DFT results

| crystal | symmetry | system | theory | remark | result |
|---|---|---|---|---|---|
| GeSi2O6 | C2 | +2% biaxial strain in the (001) plane | r2SCAN | doubtful | hole mass (harmonic mean over directions) 3.304 m_e |
| Cu5Ni | P-6m2 | - | PBE+SOC | - | density of states within about 0.2 eV of the Fermi level 0.451 states/eV per atom |
| CsNbWO6 | Imma | +1.5% biaxial strain in the (100) plane | PBEsol | doubtful | longest distance from Cs to its first shell of neighbours 3.802 Å |
| TiNb3 | P2/m | - | PBE | - | density of states within about 0.2 eV of the Fermi level 1.528 states/eV per atom |
| Ru5Pt3Ag2 | Cmmm | - | PBE | - | magnetic moment 0.12 μB/atom |
| MnAs2O4 | P42/mbc | - | PBE+U | - | volume 16.1 Å³/atom |
| Hf3ZrCN3 | R3m | -0.5% uniaxial strain along [0001] | PBE | - | mean transverse strain 0.131 % |
| AuCuSn2 | P-3m1 | - | SevenNet-0 (machine-learned potential) | - | volume 21.5 Å³/atom |
| Al4C2Ge | R3m | at 4 GPa | PBE | - | volume 14.0 Å³/atom |
| delta-tantalum nitride | Fm-3m | - | PW91 | - | mean Fermi velocity 10.27 10⁵ m/s |
| CSi3 | P-4m2 | - | PET-OMAD-S (machine-learned potential) | without LO-TO splitting | highest zone-center phonon 648 cm-1 |
| LiTaO3 | C2/c | -1% biaxial strain in the (100) plane | PBE | doubtful | hole mass (harmonic mean over directions) 1.944 m_e |